Simulation summary

Formula; Case; Method; Remark; Result
substitutional Cl at the O site in a-InGaZnO with In:Ga:Zn = 3:1:1; charge +1, as a chloride ion, with Cl bonded to In at 2.52 Å, In at 2.53 Å; r²SCAN; a learned potential made the glass; "highest harmonic LVM wavenumber of the defect in a rigid host 276 cm^-1; Bader charge of that Cl -0.65 e"
substitutional Cl at the O site in a-InGaZnO with In:Ga:Zn = 1:1:2; charge +1, as a chloride ion, with Cl bonded to Zn at 2.35 Å, Zn at 2.40 Å, Ga at 2.67 Å; r²SCAN; "a learned potential made the glass; a lower form exists"; "highest harmonic LVM wavenumber of the defect in a rigid host 219 cm^-1; Bader charge of that Cl -0.64 e"
interstitial O in amorphous In-Ga-Zn-O with an In:Ga:Zn atomic ratio of 2:1:2; charge -2, as an oxide ion, with O bonded to Zn at 1.85 Å, Zn at 2.02 Å, In at 2.05 Å; r²SCAN; a learned potential made the glass; "highest harmonic LVM wavenumber of the defect in a rigid host 622 cm^-1; Bader charge of that O -1.26 e"
chlorine interstitial (Cl_i) in amorphous In-Zn oxide with In:Zn = 2:1; charge -1, as a chloride ion, with Cl bonded to Zn at 2.40 Å, In at 2.62 Å, In at 2.68 Å; r²SCAN; a learned potential made the glass; "highest harmonic LVM wavenumber of the defect in a rigid host 232 cm^-1; Bader charge of that Cl -0.66 e"